| Crystal | Symmetry | System | Method | Remark | Result |
|---|---|---|---|---|---|
| Na2MnH6 | Fm-3m, cubic | - | SevenNet-0 (machine-learned potential) | - | elastic stiffness coefficient c11 4.92 GPa; elastic stiffness coefficient c12 8.85 GPa; elastic stiffness coefficient c44 -4.82 GPa; highest phonon frequency at q = 0 for the cell used in the calculation 1715 cm⁻¹ |
| Cd5Se4Te | I-4, tetragonal | neutral missing Cd atom (next to 4 Se), vs. pure elements, 30 atoms/cell | HSE06 hybrid DFT | doubtful: it includes the strain energy of another functional's geometry | defect formation enthalpy ΔHf 4.39 eV |
| (1 1 1) Ni6Zn2N surface | Fm-3m, cubic | 16.6 Å thin film | r2SCAN+rVV10 | - | E_vac − EF 5.35 eV |
| Sr3Hf2O7 | Ccce, orthorhombic | - | HSE06 hybrid DFT | doubtful: it includes the strain energy of another functional's geometry | formation enthalpy -3.42 eV atom⁻¹ |
| (1 0 0) Hf3NbCN2 surface | I4mm, tetragonal | 4.5 Å thin film | MACE-MPA-0 (machine-learned potential) | - | surface formation energy 1.75 J/m^2 |
| Ti3NbC2N2 | Cmmm, orthorhombic | neutral antisite N on the C sublattice, 32-atom supercell | r2SCAN meta-GGA | - | D(E) averaged from about 0.4 eV below to about 0.4 eV above EF 0.361 states/eV per atom |
| (1 1 0) TiMnRuSn surface | F-43m, cubic | 8.7 Å thin film | DFT-LDA | - | E_vac − EF 4.63 eV |
| MgCuAgGeO4 | I-4, tetragonal | - | r2SCAN meta-GGA | doubtful: the cell and its end members may not have kept one structure | ΔE_mix vs. I-4 MgAg2GeO4 and I-4 MgCu2GeO4 9.101 meV per atom |
| (1 0 0) D022 VPd3 surface | - | 5.7 Å thin film | PET-OMat-S (machine-learned potential) | not the ground state | surface formation energy 1.85 J/m^2 |
| La2PdAgGe2 | P-6m2, hexagonal | neutral N in an interstitial position, vs. pure elements, 24 atoms/cell | r2SCAN+SOC | doubtful: it includes the strain energy of another functional's geometry | defect formation enthalpy ΔHf -0.78 eV |
| SbTe | P-3m1, trigonal | substitutional Cr on the Sb site (site 3 of 3), 1 out of 18 | r2SCAN+D3(BJ) | doubtful: the moment doesn't fit the electron count, so bands are partly filled on this k-mesh | M_tot per cell 3.222 Bohr magnetons; largest on-site spin moment 3.706 Bohr magnetons |
| trirutile Ta2VO6 | - | substitutional Re on the Ta site, 1 out of 8 | DFT (PBEsol) | not the ground state; doubtful: the run may have ended in a false, metastable or unconverged electronic or spin state | M_tot per cell 8 Bohr magnetons; largest on-site spin moment 1.789 Bohr magnetons |
| (11-20) TiAuAl surface | P63/mmc, hexagonal | 4.4 Å thin film | HSE06 hybrid DFT | - | calculated band gap Eg 0.00 eV |
| Sn3ZnO4 | Pm, monoclinic | - | rVV10 | - | cell parameter a 4.795 angstrom; lattice parameter b 3.413 angstrom; lattice parameter c 9.665 angstrom; crystal density 5.219 g/cm3; avg. NN distance rNN 2.065 angstrom; ∠(a, c) of the conventional cell 102.4 degrees |
| BaPbAl4S8 | P422, tetragonal | - | mBEEF | - | harmonic mean of the directional hole effective masses 1.951 m_e |
| Sn5PbO8 | P-1, triclinic | - | HSE06 hybrid DFT | - | calculated band gap Eg 1.97 eV |
| ScSe2 | P-1, triclinic | - | HSE06+D3 | - | calculated band gap Eg 1.77 eV |
| Ba2Au5As3 | P-4m2, tetragonal | - | r2SCAN meta-GGA | - | D(E) averaged from about 0.4 eV below to about 0.4 eV above EF 0.272 states/eV per atom |
| Ti2WNb2C5 | R3m, rhombohedral | neutral missing C atom (next to 6 Nb), vs. pure elements, 40 atoms/cell | r2SCAN meta-GGA | - | defect formation enthalpy ΔHf 0.40 eV |
| 2H-TaS2 | - | substitutional Hf on the Ta site, Hf doping level: 12.5% | rVV10 | doubtful: this method may have relaxed the cell to another structure than the given one | D(E) averaged from about 0.4 eV below to about 0.4 eV above EF 0.619 states/eV per atom |
| SrMg5O6 | C2/m, monoclinic | - | SevenNet-l3i5+D3(BJ) (machine-learned potential) | - | B0 130 GPa |
| Sc2PBi | R-3m, rhombohedral | - | HISS | - | calculated band gap Eg 0.00 eV |
| (11-20) CsRbAuCl surface | R3m, rhombohedral | 14.4 Å thin film | sX-LDA | - | calculated Eg (direct) 2.440 eV |
| Ti2PS2 | R-3m, rhombohedral | free-standing 2D crystal, thickness of 3 layers | WC | - | calculated band gap Eg 0.00 eV |
| GaAl2N3 | C2/m, monoclinic | neutral missing N atom (site 1 of 4), vs. pure elements, 48 atoms/cell | r2SCAN meta-GGA | - | defect formation enthalpy ΔHf 5.27 eV |
| Pd3PtCu4 | Im-3m, cubic | - | DFT (PBEsol) | - | B0 195 GPa |
| Ba3Zr2TaO9 | P-3m1, trigonal | - | v2-sregTM | - | D(E) averaged from about 0.4 eV below to about 0.4 eV above EF 0.189 states/eV per atom |
| Nb2Co | I4/mcm, tetragonal | - | MS-B86bl | - | D(E) averaged from about 0.2 eV below to about 0.2 eV above EF 0.898 states/eV per atom |
| LaPdBi2 | - | (101) film, about 8 Å thick (on the ordered crystal's own axes) | HSE12 | - | E_vac − EF 4.29 eV |
| TaW2Mo5 | I4/mmm, tetragonal | neutral antisite W on the Ta sublattice, vs. pure elements, 32 atoms/cell | DFT (PBEsol) | - | defect formation enthalpy ΔHf 0.52 eV |
| Cr3As | Pm-3n | neutral H interstitial, 32-atom cell | PBEsol+DMFT | - | maximum long-time d-shell magnetic moment in the paramagnetic phase 0.256 Bohr magnetons; max. instantaneous d moment 1.974 Bohr magnetons |
| Ca3RhSn3 | C2/m, monoclinic | - | r2SCAN meta-GGA | - | volume per atom 26.8 Å³/atom |